Computed values

formula; space group; method; remark; result
2D heterostructure SiH/GeH; -; HSE06 with r2SCAN's spin-orbit shift; -; "calculated band gap of GeH 1.95 eV; calculated band gap of SiH 2.91 eV"
HfTaAlC; P-6m2; r2SCAN+rVV10; -; net magnetization 0.00 μB/atom
2D heterostructure Sb2Te3/MoS2; -; r2SCAN+rVV10 with HSE06 band edges; this method failed a lab check: barrier for holes; E_v(MoS2) - E_v(Sb2Te3) -0.976 eV
SiSe2 (010) (Ibam)/BaSnO3 (100) (Pm-3m) heterojunction; -; r2SCAN+rVV10 with HSE06 band edges; -; "E_v(SiSe2) - E_v(BaSnO3) -0.527 eV; E_c(SiSe2) - E_c(BaSnO3) -0.455 eV"
AlInAs2 (100) (P-4m2) [zincblende (110)]/Ba2ZnN2 (110) (I4/mmm) heterojunction, lattice match 2; -; r2SCAN+rVV10 with HSE06 band edges; -; "E_v(AlInAs2) - E_v(Ba2ZnN2) 0.487 eV; E_c(AlInAs2) - E_c(Ba2ZnN2) 0.701 eV"
Ge0.875Sn0.125/Si0.6875Ge0.21875Sn0.09375 heterostructure, (001) orientation, at the in-plane lattice constant of Ge0.9Sn0.1; -; HSE06+SOC; -; "E_c(Si0.6875Ge0.21875Sn0.09375) - E_c(Ge0.875Sn0.125) -0.223 eV; E_v(Ge0.875Sn0.125) - E_v(Si0.6875Ge0.21875Sn0.09375) 0.391 eV; calculated band gap of Ge0.875Sn0.125 0.280 eV; calculated band gap of Si0.6875Ge0.21875Sn0.09375 0.448 eV"
K2Se (110) (Fm-3m)/SiO2 (10-10) (P3221) heterojunction, lattice match 2; -; r2SCAN+rVV10 with HSE06 band edges; -; "E_v(K2Se) - E_v(SiO2) 3.78 eV; E_c(K2Se) - E_c(SiO2) -1.12 eV"
Au (111) (Fm-3m) on top of Sr2GeSe4 (010) (Ama2), lattice match 3; -; r2SCAN+rVV10; -; "closest atomic contact across the interface 2.60 Å; interface dipole Δ 1.30 eV"
P4/mmm CoPt(001) on Pbca ZnAs(100); -; r2SCAN+rVV10; this method failed a lab check: work of separation; work of separation W_sep 2.40 J m-2
Fm-3m BaSe(100) on Pm-3m SrZrO3(100); -; r2SCAN+rVV10; -; "work of separation W_sep 0.742 J m-2; closest atomic contact across the interface 2.81 Å; interface dipole Δ -0.0626 eV"
CdBr2 on BiBrTe; -; r2SCAN+rVV10; -; "interlayer binding energy 10.0 meV/Å²; interlayer distance 3.66 Å; interface dipole Δ -0.0374 eV"
AlInAs2 (001) (P-4m2) [zincblende (100)] on top of ZnIn2Se4 (100) (I-4); -; r2SCAN+rVV10; -; "work of separation W_sep 0.602 J m-2; closest atomic contact across the interface 2.73 Å; interface dipole Δ -0.559 eV"
Ni (001)–Mg-ended KMgF3 (001) (cubic perovskite type) interface; -; r2SCAN+rVV10; -; interfacial distance 2.31 Å
LiF (100) (Fm-3m) on top of Ba2MgWO6 (100) (Fm-3m); -; r2SCAN+rVV10; -; "work of separation W_sep 1.32 J m-2; closest atomic contact across the interface 2.01 Å; interface dipole Δ -0.511 eV"
MgBr2 (0001) (P-3m1)/InSb (110) (F-43m) heterojunction; -; r2SCAN+rVV10 with HSE06 band edges; -; "E_v(MgBr2) - E_v(InSb) -3.37 eV; E_c(MgBr2) - E_c(InSb) 2.00 eV"
ScAlN2 (010) (Pmc21) [wurtzite (10-10)]/InGaP2 (100) (P-4m2) [zincblende (110)] heterojunction, lattice match 2; -; r2SCAN+rVV10 with HSE06 band edges; -; "E_v(ScAlN2) - E_v(InGaP2) -1.87 eV; E_c(ScAlN2) - E_c(InGaP2) 0.556 eV"
P213 CoSi(100) on I4/mmm Sr3Ti2O7(001); -; r2SCAN+rVV10; this method failed a lab check: work of separation; work of separation W_sep 1.06 J m-2
SrNb2O6 (010) (P21/c)/C (110) (Fd-3m) heterojunction; -; r2SCAN+rVV10 with HSE06 band edges; -; "E_v(SrNb2O6) - E_v(C) -1.96 eV; E_c(SrNb2O6) - E_c(C) -2.76 eV"
Sn (110) (I41/amd) on top of NbSi2 (0001) (P6222), lattice match 4; -; r2SCAN+rVV10; -; "work of separation W_sep 2.11 J m-2; closest atomic contact across the interface 2.69 Å; V_CPD 0.448 eV"
NiB (111) (Cmcm) on top of NiSi2 (110) (Fm-3m); -; r2SCAN+rVV10; -; "work of separation W_sep 2.63 J m-2; closest atomic contact across the interface 1.99 Å; V_CPD 0.603 eV"
Si (100) (Fd-3m)/NaCl (100) (Fm-3m) heterojunction, lattice match 2; -; r2SCAN+rVV10 with HSE06 band edges; -; "E_v(Si) - E_v(NaCl) 3.57 eV; E_c(Si) - E_c(NaCl) -2.00 eV"
InGaN2; I-42d; DFT (r2SCAN); -; volume per atom 13.3 A^3/atom
MgI2 (0001) (P-3m1) on top of GaAs (110) (F-43m), lattice match 3; -; r2SCAN+rVV10; -; "work of separation W_sep 0.168 J m-2; closest atomic contact across the interface 3.82 Å; interface dipole Δ -0.124 eV"
Fe (110)–KCl (110) (rock salt type) interface; -; r2SCAN+rVV10; -; interfacial distance 2.53 Å